Calculated properties

V₂SeS (P6̄m2) by PBEsol => length of lattice vector a 3.195 Å, c 6.276 Å, calculated density 6.373 g/cc, ⟨d_NN⟩ 2.387 Å
C15 Al₂Sc (Fd3̄m) by PBEsol => length of lattice vector a 7.530 Å, calculated density 3.078 g/cc, ⟨d_NN⟩ 2.815 Å, minimum first-shell distance around Al 2.662 Å, longest center-to-vertex distance in the Al coordination polyhedron 2.662 Å; vs observed: a = 7.58 Å (Cu2Mg type), density 3.017 g/cm³ (X-ray density)
Ga₂NCl (P6̄m2), at 2 gigapascals by rev-vdW-DF2 => length of lattice vector a 3.232 Å, c 16.68 Å, calculated density 4.159 g/cc, ⟨d_NN⟩ 2.209 Å, minimum first-shell distance around Cl 2.552 Å, longest center-to-vertex distance in the Cl coordination polyhedron 2.552 Å
TiW2HfSi4 (Pmm2) by LDA => length of lattice vector a 2.969 Å, b lattice parameter 7.915 Å, c 5.115 Å, calculated density 9.759 g/cc, ⟨d_NN⟩ 2.568 Å, minimum first-shell distance around Hf 2.697 Å
Sn₂CuAg₅ (Pm), -2% strain applied along the [010] axis by r2SCAN => length of lattice vector a 7.951 Å, b lattice parameter 4.589 Å, c 7.969 Å, calculated density 9.674 g/cc, ⟨d_NN⟩ 2.853 Å, minimum first-shell distance around Cu 2.797 Å
tridymite-type AlPO₄ (P6₃mc), (0001)-plane biaxial strain: +2.4% by PBE => length of lattice vector a 5.464 Å, c 8.544 Å, calculated density 1.833 g/cc, ⟨d_NN⟩ 1.571 Å, minimum first-shell distance around Al 1.741 Å, longest center-to-vertex distance in the Al coordination polyhedron 1.767 Å; vs observed: unstrained AlPO4 (berlinite, hexagonal, P3121): density 2.618 g/cm³ (X-ray)
Fe₅Gd₂B₂C₂ (C2/m) by PBE+U => length of lattice vector a 9.648 Å, b lattice parameter 4.944 Å, c 6.981 Å, angle between the a and c axes of the conventional cell 127.7 degrees
GaB5N3P3 (Amm2) by PBE+D3(BJ) => length of lattice vector a 6.700 Å, b lattice parameter 8.972 Å, c 5.192 Å, calculated density 2.753 g/cc, ⟨d_NN⟩ 1.619 Å, minimum first-shell distance around P 1.759 Å